Relaxed structures from a DFT study of MgCp2 adsorbed on bare bixbyite Y2O3(111)

They can include metastable forms and reference structures, such as a clean host or a free molecule. Learned potentials proposed many of the starting structures, and made any amorphous part.

A slab (C10H10MgO72Y48), relaxed in r2SCAN+rVV10 with the first 40 atoms held:
141
Lattice="14.9658 0 0 -7.4829 12.9608 0 0 0 29" pbc="T T F"
O -0.028 6.558 5
O -1.793 9.699 5
O 1.81 9.658 5.001
O 3.585 6.307 5.317
O -3.818 6.697 5.316
O 0.222 12.912 5.317
O 9.199 3.11 5.449
O 7.665 6.412 5.45
O 10.955 0.029 5.457
O 5.573 3.434 5.451
O 2.027 3.454 5.459
O 9.457 9.473 5.458
Y 7.277 2.026 5.811
Y 9.565 5.29 5.811
Y 5.596 5.64 5.811
Y -0.003 8.639 5.75
Y -1.866 5.791 5.893
Y 3.393 8.45 5.894
Y -1.538 11.675 5.894
Y 11.103 2.109 6.04
Y 3.754 2.286 6.041
Y 1.62 5.535 6.039
Y 7.582 8.562 6.041
Y -3.504 8.785 6.039
Y 1.873 11.597 6.039
Y 0.318 2.337 6.259
Y -5.621 11.512 6.259
Y 5.294 12.068 6.259
O 1.976 0.774 6.368
O 13.301 1.325 6.368
O 7.161 10.857 6.368
O 5.379 0.816 6.641
O 11.563 4.25 6.64
O 5.496 7.889 6.642
O -0.355 4.382 6.806
O 3.86 10.463 6.805
O -3.515 11.072 6.805
O -1.696 7.598 7.076
O 1.743 7.694 7.076
O -0.058 10.624 7.076
O 7.553 2.279 7.975
O 5.678 5.274 7.977
O 9.204 5.396 7.974
O 10.997 1.896 8.21
O 3.627 2.486 8.211
O 7.815 8.581 8.214
O 0.29 2.109 8.437
O 2.012 5.125 8.354
O -4.049 8.658 8.357
O -5.804 11.659 8.436
O 2.031 12.125 8.363
O 5.513 12.151 8.447
Y 2.135 0.877 8.813
Y 5.584 1.339 8.804
Y 13.131 1.411 8.823
Y 11.01 4.168 8.812
Y 5.851 7.46 8.808
Y 7.191 10.669 8.873
Y -0.003 4.323 9.009
Y 7.48 4.316 9.012
Y -3.749 10.792 9.023
Y 3.736 10.797 9.022
Y 9.111 1.175 9.217
Y 3.951 4.478 9.222
Y 1.829 7.226 9.198
Y 9.382 7.299 9.212
Y -2.137 7.768 9.212
Y 0.284 10.918 9.212
O -0.283 6.519 9.574
O 1.964 9.443 9.606
O -1.712 9.968 9.632
O -2.014 3.504 9.674
O 5.458 9.469 9.697
O -3.444 12.954 9.666
O 7.147 0.061 9.814
O 11.324 6.156 9.827
O 3.968 6.74 9.822
O 9.279 3.361 10.05
O 7.399 6.349 10.045
O 5.751 3.232 10.056
O 13.213 0.93 10.953
O 1.683 1.013 10.952
O 7.601 10.958 11.018
O 0.344 4.254 11.22
O -4.02 10.575 11.241
O 3.615 11.131 11.237
O 9.472 0.749 11.383
O 3.392 4.38 11.39
O 9.557 7.831 11.359
O -1.942 7.847 11.568
O 1.665 7.308 11.663
O 0.291 10.727 11.711
Y -0.322 6.305 11.758
Y 2.173 9.528 11.786
Y -1.928 10.085 11.852
Y -3.973 12.835 11.93
Y 7.392 0.07 11.985
Y -1.644 3.12 11.981
Y 11.2 6.39 12.01
Y 3.853 6.527 11.994
Y 5.615 9.989 12
Y 11.556 0.184 12.14
Y 1.846 2.846 12.12
Y 14.93 0.003 12.228
Y 9.365 3.004 12.216
Y 5.39 3.338 12.222
Y 7.67 6.592 12.208
Y 9.075 9.827 12.255
O -1.993 12.185 12.511
O 7.297 2.226 12.579
O -2.044 5.199 12.56
O 9.388 5.211 12.563
O 5.755 5.51 12.58
O 4.006 8.606 12.577
O 3.789 1.933 12.72
O 11.374 2.326 12.712
O 7.241 8.659 12.723
O 0.005 2.075 12.995
O 5.675 11.944 13.033
O -5.676 11.945 13.2
H -2.757 8.162 13.646
C -3.372 8.83 14.239
H 9.607 7.799 14.371
C -4.729 8.651 14.606
C -2.868 9.941 14.935
H -1.857 10.328 14.903
H 14.229 0.656 15.097
Mg -5.619 12 15.107
H 1.517 2.051 15.409
C -5.048 9.635 15.565
C 0.069 0.406 15.77
C -3.893 10.441 15.761
C 1.262 1.148 15.942
H 9.005 9.661 16.147
H -3.762 11.196 16.526
C 7.592 12.265 16.661
H 6.818 11.519 16.776
C 2.04 0.508 16.941
H 2.998 0.844 17.313
C -6.162 12.333 17.391
H -5.839 11.639 18.153

A slab (C10H10MgO72Y48), relaxed in r2SCAN+rVV10 with the first 40 atoms held:
141
Lattice="14.9658 0 0 -7.4829 12.9608 0 0 0 29" pbc="T T F"
O -0.028 6.558 5
O -1.793 9.699 5
O 1.81 9.658 5.001
O 3.585 6.307 5.317
O -3.818 6.697 5.316
O 0.222 12.912 5.317
O 9.199 3.11 5.449
O 7.665 6.412 5.45
O 10.955 0.029 5.457
O 5.573 3.434 5.451
O 2.027 3.454 5.459
O 9.457 9.473 5.458
Y 7.277 2.026 5.811
Y 9.565 5.29 5.811
Y 5.596 5.64 5.811
Y -0.003 8.639 5.75
Y -1.866 5.791 5.893
Y 3.393 8.45 5.894
Y -1.538 11.675 5.894
Y 11.103 2.109 6.04
Y 3.754 2.286 6.041
Y 1.62 5.535 6.039
Y 7.582 8.562 6.041
Y -3.504 8.785 6.039
Y 1.873 11.597 6.039
Y 0.318 2.337 6.259
Y -5.621 11.512 6.259
Y 5.294 12.068 6.259
O 1.976 0.774 6.368
O 13.301 1.325 6.368
O 7.161 10.857 6.368
O 5.379 0.816 6.641
O 11.563 4.25 6.64
O 5.496 7.889 6.642
O -0.355 4.382 6.806
O 3.86 10.463 6.805
O -3.515 11.072 6.805
O -1.696 7.598 7.076
O 1.743 7.694 7.076
O -0.058 10.624 7.076
O 7.552 2.28 7.975
O 5.677 5.274 7.977
O 9.204 5.395 7.974
O 10.996 1.896 8.211
O 3.626 2.486 8.211
O 7.814 8.581 8.215
O 0.29 2.109 8.438
O 2.01 5.125 8.354
O -4.05 8.658 8.357
O -5.805 11.659 8.436
O 2.03 12.125 8.363
O 5.512 12.151 8.447
Y 2.134 0.877 8.815
Y 5.582 1.339 8.805
Y 13.13 1.411 8.823
Y 11.009 4.168 8.812
Y 5.85 7.46 8.808
Y 7.19 10.669 8.872
Y -0.004 4.324 9.01
Y 7.479 4.316 9.012
Y -3.75 10.793 9.023
Y 3.735 10.796 9.021
Y 9.11 1.176 9.216
Y 3.95 4.478 9.222
Y 1.828 7.226 9.199
Y 9.381 7.298 9.211
Y -2.138 7.768 9.212
Y 0.284 10.918 9.212
O -0.284 6.52 9.575
O 1.962 9.443 9.606
O -1.713 9.968 9.631
O -2.015 3.504 9.674
O 5.457 9.47 9.696
O -3.446 12.955 9.669
O 7.146 0.062 9.814
O 11.323 6.156 9.828
O 3.967 6.74 9.822
O 9.278 3.361 10.05
O 7.398 6.349 10.044
O 5.75 3.232 10.056
O 13.212 0.931 10.952
O 1.681 1.01 10.955
O 7.598 10.96 11.017
O 0.342 4.255 11.22
O -4.022 10.576 11.24
O 3.612 11.131 11.236
O 9.469 0.75 11.382
O 3.39 4.38 11.389
O 9.556 7.83 11.358
O -1.947 7.849 11.571
O 1.663 7.308 11.663
O 0.289 10.728 11.71
Y -0.324 6.306 11.758
Y 2.171 9.528 11.786
Y -1.929 10.087 11.849
Y -3.977 12.833 11.937
Y 7.39 0.071 11.985
Y -1.645 3.12 11.981
Y 11.2 6.391 12.011
Y 3.85 6.527 11.994
Y 5.612 9.989 11.999
Y 11.553 0.185 12.137
Y 1.844 2.846 12.119
Y 14.927 0.003 12.23
Y 9.363 3.005 12.217
Y 5.388 3.338 12.222
Y 7.668 6.592 12.208
Y 9.073 9.827 12.252
O -1.995 12.184 12.513
O 7.295 2.227 12.579
O -2.045 5.198 12.56
O 9.386 5.212 12.565
O 5.753 5.51 12.58
O 4.004 8.606 12.576
O 3.786 1.933 12.722
O 11.372 2.326 12.711
O 7.239 8.659 12.721
O 0.004 2.076 12.995
O 5.669 11.943 13.031
O -5.683 11.941 13.206
H -2.729 8.235 13.646
C -3.364 8.879 14.246
H 9.645 7.783 14.326
C -4.722 8.649 14.588
H 14.133 0.572 15.044
C -2.907 9.986 14.977
H -1.91 10.41 14.963
Mg -5.676 11.976 15.115
H 1.379 2.014 15.448
C -5.087 9.6 15.563
C -0.041 0.332 15.737
C -3.96 10.435 15.798
C 1.128 1.097 15.96
H 8.955 9.589 16.127
H -3.864 11.172 16.585
C 7.476 12.179 16.613
H 6.717 11.413 16.689
C 1.885 0.46 16.975
H 2.821 0.812 17.385
C -6.306 12.263 17.385
H -5.993 11.565 18.148
